Computed values

* Fe4Ni (R-3m), (10-11) surface, 8.4 Å film: r2SCAN mean nearest-neighbor separation 2.456 Å, distance between the top and bottom atomic planes of the slab 7.992 Å, closest atom–atom distance 2.420 Å
* Al3PdZr2 (#194), (10-10) face, 9.2 Å thick layer: r2SCAN mean nearest-neighbor separation 2.723 Å, distance between the top and bottom atomic planes of the slab 7.886 Å, closest atom–atom distance 2.524 Å
* AlCa4Sn3 (#140), (101) face, 8.0 Å thick layer: r2SCAN mean nearest-neighbor separation 2.970 Å, distance between the top and bottom atomic planes of the slab 6.902 Å, closest atom–atom distance 2.622 Å
* SrMg4 (I4/m), (110) surface, 5.1 Å film: r2SCAN mean nearest-neighbor separation 3.158 Å, distance between the top and bottom atomic planes of the slab 3.063 Å, closest atom–atom distance 3.063 Å